## Ni6MoSi6 in No. 191, (0001) in-plane biaxial strain of +2.4%, no out-of-plane cell relaxation
PBE results
minimum optical phonon frequency ω_min at the Γ point (imaginary modes negative): -80.26 cm-1

## Li2BiNbO6 in No. 38
PBE results
minimum optical phonon frequency ω_min at the Γ point (imaginary modes negative): -99.71 cm-1

## LiInO2 in I41/amd, -2.4% biaxial strain in the (001) plane
PBEsol results
minimum optical phonon frequency ω_min at the Γ point (imaginary modes negative): 123.9 cm-1

## ordered GaTe0.5Se0.5 in No. 160, pressurized to 1 GPa
PBE+D3(BJ) results
minimum optical phonon frequency ω_min at the Γ point (imaginary modes negative): 51.52 cm-1

## SnFCl in No. 129, cell parameters taken from PbFCl
r²SCAN results
minimum optical phonon frequency ω_min at the Γ point (imaginary modes negative): -104.8 cm-1

## NbWCo6 in No. 187
PBEsol results
minimum optical phonon frequency ω_min at the Γ point (imaginary modes negative): 123.3 cm-1

## BaSnHf2O6 in No. 123
MACE-MPA-0 (machine-learned potential) results
minimum optical phonon frequency ω_min at the Γ point (imaginary modes negative): -140.3 cm-1

## SiC2 in No. 164, (0001) in-plane biaxial strain of +1%, no out-of-plane cell relaxation
PET-OMAD-S (machine-learned potential) results
minimum optical phonon frequency ω_min at the Γ point (imaginary modes negative): 185.5 cm-1

## ordered Ta0.5Nb0.5P in No. 44
PET-MAD-S 1.6+D3(BJ) (machine-learned potential) results
minimum optical phonon frequency ω_min at the Γ point (imaginary modes negative): 151.0 cm-1

## Li2MgSn in No. 194
PET-MAD-S 1.6 (machine-learned potential) results
minimum optical phonon frequency ω_min at the Γ point (imaginary modes negative): 22.62 cm-1

## WGe2SiO8 in No. 12
LDA results
minimum optical phonon frequency ω_min at the Γ point (imaginary modes negative): 150.9 cm-1

## Al3PAs2 in I-4m2
PET-OMAD-S (machine-learned potential) results
minimum optical phonon frequency ω_min at the Γ point (imaginary modes negative): 83.04 cm-1

## AlSb in Cmcm
PBE results
minimum optical phonon frequency ω_min at the Γ point (imaginary modes negative): 66.10 cm-1

## ordered AlP0.5As0.5 in No. 156, (0001) in-plane biaxial strain of +1.5%, no out-of-plane cell relaxation
r²SCAN results
minimum optical phonon frequency ω_min at the Γ point (imaginary modes negative): 53.34 cm-1
mean clamped-ion dielectric constant: 7.841
directionally averaged long-wavelength refractive index: 2.800
birefringence (n_e − n_o): -0.019

## Li3Ag in No. 225, under biaxial strain of +1.6% in the (001) plane
r²SCAN results
minimum optical phonon frequency ω_min at the Γ point (imaginary modes negative): 170.0 cm-1

## zinc-blende CdSe in No. 216, uniaxial [001] strain of +3%
bond-order (force field) results
minimum optical phonon frequency ω_min at the Γ point (imaginary modes negative): 223.3 cm-1

## Hf3ZrS7Se in No. 8
PET-OMat-S+D3(BJ) (machine-learned potential) results
minimum optical phonon frequency ω_min at the Γ point (imaginary modes negative): 27.08 cm-1

## SrPd2AsGe in No. 107
PET-MAD-S 1.6 (machine-learned potential) results
minimum optical phonon frequency ω_min at the Γ point (imaginary modes negative): 53.02 cm-1

## TaW in No. 65, uniaxial [010] strain of -4.5%
r²SCAN results
minimum optical phonon frequency ω_min at the Γ point (imaginary modes negative): 131.1 cm-1

## Sc3BSn in No. 221, uniaxial [111] strain of +1%
PBEsol results
minimum optical phonon frequency ω_min at the Γ point (imaginary modes negative): 122.5 cm-1

## AlB2-type ThAl2, uniaxial [0001] strain of +1.2%
PBEsol results
minimum optical phonon frequency ω_min at the Γ point (imaginary modes negative): 143.7 cm-1

## Pt2NCl in P-4m2
PBEsol results
minimum optical phonon frequency ω_min at the Γ point (imaginary modes negative): 102.0 cm-1

## Fe4Co3 in No. 146
SevenNet-l3i5 (machine-learned potential) results
minimum optical phonon frequency ω_min at the Γ point (imaginary modes negative): 127.2 cm-1

## FeCoPd in No. 44
PET-OMat-S (machine-learned potential) results
minimum optical phonon frequency ω_min at the Γ point (imaginary modes negative): 163.7 cm-1